## ordered Sn0.125Si0.375Ge0.5 (space group P-43m, cubic), Sn-site Al, 1 of 4 replaced
SevenNet-l3i5 (machine-learned potential) results
substitution energy: -0.13 eV

## C14 Mg2Y (space group P63/mmc), (10-10) surface, 10.4 Å film
PBE results
remark: doubtful: it includes the strain energy of another functional's geometry
surface energy per unit area: 0.90 J m⁻²

## AgBi2BrS3 (space group P2_1/m, monoclinic), (010)-oriented surface, d_slab = 6.0 Å
PBEsol results
average nearest-neighbour interatomic distance: 2.546 Å
distance between the top and bottom atomic planes of the slab: 7.245 Å
min. internuclear distance: 2.355 Å

## HfMoN2 (space group P-6m2, hexagonal)
PBEsol results
incompressibility: 314 GPa

## As2BaCa2 (space group Cmc2_1, orthorhombic), (100)-oriented surface, d_slab = 9.3 Å
WC results
remark: doubtful: it includes the strain energy of another functional's geometry
surface energy per unit area: 0.76 J m⁻²

## CGe3Si4Sn2 (space group Cm, monoclinic)
r²SCAN results
heat of formation: 0.29 eV atom⁻¹

## ordered GaSe0.75S0.25 (space group Cm, monoclinic), two-dimensional (2D) nanosheet, 1-layer
r2SCAN+D3(BJ) results
remark: doubtful
electron affinity (EA): 3.55 eV

## InBAlAs3 (space group Imm2), (100) surface, 7.6 Å film
revPBE+D3(BJ) results
remark: doubtful: it includes the strain energy of another functional's geometry
surface energy per unit area: 0.89 J m⁻²

## CrMoCN (space group P-6m2)
PBEsol results
near-Fermi-level density of states (DOS, window half-width ≈ 0.2 eV): 0.373 states/eV per atom
Voigt–Reuss–Hill shear modulus: 258.3 GPa
Hill Young's modulus EH: 629.0 GPa
elastic stiffness coefficient c11: 649.6 GPa
elastic stiffness coefficient c12: 189.4 GPa
elastic stiffness coefficient c13: 205.4 GPa

## beta-tin Si, (001)-oriented surface, d_slab = 8.6 Å
SCC-DFTB (tight binding) results
near-Fermi-level density of states (DOS, window half-width ≈ 0.2 eV): 0.403 states/eV per atom

## Cd2MgO6Zn3 (space group P3m1, trigonal), neutral O-site vacancy (site 2 of 6), 36-atom simulation cell
HSEsol results
calculated largest gap near EF: 1.607 eV
calculated ε(lowest unoccupied) − ε(highest occupied): 1.607 eV

## Ta2W2CN3 (space group Cmm2), neutral C vacancy, 32-atom cell
r²SCAN results
near-Fermi-level density of states (DOS, window half-width ≈ 0.4 eV): 0.289 states/eV per atom

## Al3CuLa (space group I4mm, tetragonal)
PET-OMat-S (machine-learned potential) results
average volume per atom: 19.8 Å3/atom

## NaAuO2 (space group C2/m)
PBE0@PBE results
calculated Eg^dir: 3.924 eV

## zinc-blende InP (space group F-43m, cubic), (110)-oriented surface, d_slab = 10.4 Å
PW91 results
electron affinity (EA): 4.13 eV
lab value: electron affinity 4.38 eV (single crystal, (110) face, photoelectric threshold minus gap)

## AlO6ScY2 (space group P-6m2, hexagonal), neutral H in an interstitial position, 30-atom simulation cell
PBEsol results
greatest distance moved by any host atom: 0.082 Å